DFT results

According to ωB97X-D3(BJ), the gas-phase insertion RhCl3 + SiHCl → Rh(SiHCl2)Cl2 (remark: a ground state's spin is unsure) has a Hirshfeld partial charge on Rh in the reaction product of 0.35 e and a Hirshfeld partial charge on Si in the reaction product of 0.23 e.

At the ωB97X-D3(BJ) level, the gas-phase oxidative addition Rh(EtCp)(CO) + CH4 → RhH(EtCp)(CH3)(CO) shows a Hirshfeld partial charge on Rh in the reaction product of 0.32 e.

At the ωB97X-D3(BJ) level, the gas-phase oxidative addition of CH4 to Rh(CH2CHCH2)(CO)2 to form RhH(CH2CHCH2)(CH3)(CO)2 (remark: a species has a lower, rearranged form) shows a Hirshfeld partial charge on Rh in the reaction product of 0.31 e.